Calculated properties

Within LDA, Ti$_3$Ru [Fm$\bar{3}$m, no. 225] is found to have a computed bandgap of 0.00 eV.

TmSc2O4I [P4/mmm] was studied in HSE06 (remark: doubtful), where its computed bandgap equals 2.62 eV.

AlSnS$_2$ [I4/mcm, no. 140] was studied in HSE06, where its computed bandgap equals 0.00 eV.

Ti3InSi2 [P4/mmm] (on the lattice of Ti3InAl2) was studied in HISS, where its computed bandgap equals 0.00 eV.

Within HSE06, geikielite (MgTiO3) [R-3] (-4.5% uniaxial strain along [0001], other dimensions held) is found to have a computed bandgap of 5.20 eV. Experimentally, unstrained MgTiO3 (geikielite, R-3) has a band gap of 3.7 eV.

Within PBEsol, Sc$_2$HfCu [P4/mmm, no. 123] (ε_[001] = -0.5%, uniaxial) is found to have a computed bandgap of 0.00 eV.

Zn3STe2 [Cmc21] was studied in HSE06, where its computed bandgap equals 2.55 eV.

Al2SeSTe [Cc, #9] was studied in HSE06, where its computed bandgap equals 3.44 eV.

LiReO$_4$ [I$\bar{4}$, no. 82] was studied in DD-r2SCANH, where its computed bandgap equals 8.77 eV.

Ti$_2$NbB$_2$ [P4/mbm, no. 127] was studied in r2SCAN, where its computed bandgap equals 0.00 eV.

SrRuIrO6 [P312] was studied in HSE06 (remark: doubtful), where its computed bandgap equals 1.51 eV.

HfNbC$_2$ [R$\bar{3}$m, no. 166] ((11$\bar{2}$0) biaxial strain, ε = +3%) was studied in HSEsol, where its computed bandgap equals 0.00 eV.

Within HSE06, LaBiO$_2$Se [P2$_1$/m, no. 11] is found to have a computed bandgap of 3.13 eV.

BiAsTe$_3$ [Cm, no. 8] was studied in M05-2X, where its computed bandgap equals 2.55 eV.

Within PBEsol, YScIn$_2$N$_4$ [P4/mmm, no. 123] (remark: doubtful: the gap is so narrow that the bands may be crossed or inverted) is found to have a computed bandgap of 0.05 eV.

Within HSE06, MgTiF$_6$ [Fm$\bar{3}$m, no. 225] (keeping the MgHfF$_6$ lattice) is found to have a computed bandgap of 6.65 eV.